DFT results

| crystal | symmetry | case | theory | remark | result |
|---|---|---|---|---|---|
| Zn2SrK2S4 | C2/m, No. 12 | - | r²SCAN+D3(BJ)-ATM | - | calculated minimum direct band gap 2.774 eV |
| Nb7C3N4 | P-6m2 | P substituting for N (site 2 of 2), 25% P | LDA | - | electronic DOS in a window of about ±0.4 eV centered on the Fermi energy 0.510 states/eV per atom |
| Mg3Cd3S4Te2 | P3m1 | As substituting for Te (next to 3 Cd and 1 Mg), 1 in 8 | HSE06 | doubtful | calculated widest band gap in the vicinity of the Fermi level 0.683 eV; net magnetic moment of the simulation cell (spin only) 0.000 μB; largest on-site spin moment 0.000 μB |
| rhombohedral arsenic telluride | - | substitutional Bi impurity at the As site (Bi_As), substitution level 1/14 | rVV10 | - | energy of substitution -0.42 eV |